First-principles data

Pb2NiNpO8 (Cmmm) by r2SCAN+U => hull distance 47 meV per atom, density 8.63 g/cm³
C16H24N2NiO10S2 (P-1, triclinic) by r2SCAN+rVV10 => net magnetization 0.046 T
Rb2KInCl6 (P2_1/c, monoclinic) by r2SCAN+rVV10 => magnitude of the K quadrupole coupling constant 0.581 MHz, frequency of the uppermost K NQR line 0.303 MHz, main component V_zz of the EFG tensor at In 1.01 ×10²¹ V/m², In quadrupolar asymmetry parameter η_Q 0.54, magnitude of the In quadrupole coupling constant 18.9 MHz, frequency of the uppermost In NQR line 3.07 MHz
Gd2TiMoO8 (I-4, tetragonal) by r2SCAN => average volume of gadolinium atoms by Bader partitioning 13.8 Å³, average volume of titanium atoms by Bader partitioning 7.7 Å³, average volume of molybdenum atoms by Bader partitioning 9.4 Å³, average volume of oxygen atoms by Bader partitioning 13.2 Å³
Rb2GeI2Cl2 (I4/mmm, tetragonal) by r2SCAN+rVV10 shifted to the HSE06 gap => n_⊥c (λ = 589 nm) 2.75, refractive index along the c axis at 589 nm 2.30
Hg3SnS2F6 (P-3m1, trigonal) by r2SCAN shifted to the HSE06 gap => n_⊥c (λ = 589 nm) 2.01, refractive index along the c axis at 589 nm 1.86
FeIrGa (P-62m, hexagonal) by r2SCAN => DOS(E_F) 0.36 per eV per atom
KAgPS3 (C2/m, monoclinic) by r2SCAN+rVV10 => energy offset between the first and second valence bands 0.45 eV
Y2CoCu3Ga4 (P-4m2, tetragonal) by r2SCAN => number of electrons in occupied 4s states per Ga atom 1.2, occupied Ga 4s band center relative to the Fermi level -6.70 eV, number of electrons in occupied 4p states per Ga atom 2.6, occupied Ga 4p band center relative to the Fermi level -2.81 eV
ZrGaSi (Cmcm, orthorhombic) by r2SCAN => bulk modulus B_0 119 GPa
Rh2InAs (P2_1/c, monoclinic) by r2SCAN => magnitude of the As quadrupole coupling constant 53.6 MHz, frequency of the uppermost As NQR line 30.1 MHz
BaHg4F12 (Im-3m, cubic) by HSE06 => calculated band gap E_g 0.0 eV
SrMgRhZn2 (P4/mmm, tetragonal) by r2SCAN => interband imaginary permittivity ε″ at 0.5 eV 4.5, interband imaginary permittivity ε″ at 0.75 eV 4.3, interband imaginary permittivity ε″ at 1 eV 9.6, interband imaginary permittivity ε″ at 1.25 eV 7.4, interband imaginary permittivity ε″ at 1.5 eV 6.4, interband imaginary permittivity ε″ at 2 eV 10
ScMgIrPt (F-43m, cubic) by r2SCAN => DOS(E_F) 0.26 per eV per atom
Cs2NdNpO6 (Fm-3m, cubic) by r2SCAN (remark: 4f levels left out) => hull distance 54 meV per atom, density 7.01 g/cm³
Mg3MnNi8 (R3m, rhombohedral) by r2SCAN => mean atoms-in-molecules (AIM) charge on Mg 1.60 e, mean atoms-in-molecules (AIM) charge on Mn 0.61 e, mean atoms-in-molecules (AIM) charge on Ni -0.68 e
BaFeSi4O10 (P2_12_12, orthorhombic) by r2SCAN+U => CBM effective mass 0.53 m_e
La6Ga11TaO28 (C2) by r2SCAN => electron DOS effective mass 0.52 m_e, effective density of states for electrons at T = 300 K 9.4e+18 cm^-3, ΔE to next CB 0.51 eV, hole effective mass 11 m_e, m_h* (DOS) 10 m_e, effective density of states in the valence band at 300 K 8.3e+20 cm^-3
WPt6Cu (P4/mmm, tetragonal) by r2SCAN => optical dielectric constant (real part, 633 nm) 1.5, dielectric loss factor ε″ at 633 nm wavelength 57
LiTl2SnBr5 (Cmc21) by HSE06 => calculated minimum direct energy gap 3.07 eV, calculated E_gap with SO coupling 2.74 eV, calculated minimum direct band gap with spin-orbit coupling 2.96 eV
RbAcHgO3 (P2_1/m, monoclinic) by r2SCAN => CBM effective mass 0.80 m_e
MnFe2Pt (I4/mmm, tetragonal) by r2SCAN => magnitude of the Mn spin magnetic moment with spin-orbit coupling 3.69 μB, magnitude of the Fe spin magnetic moment with spin-orbit coupling 2.96 μB, total spin moment (SOC included) 2.10 μB per formula unit
Sc8C3S4F (R-3m, rhombohedral) by r2SCAN => shear elastic modulus 88.2 GPa, elastic modulus (E) 213 GPa, Poisson's ratio ν 0.20, density 3.70 g/cm³, bulk modulus B 120 GPa, universal anisotropic index 0.04
InTiF4 (C2/c, monoclinic) by r2SCAN+U => hull distance 0.0 meV per atom, density 4.33 g/cm³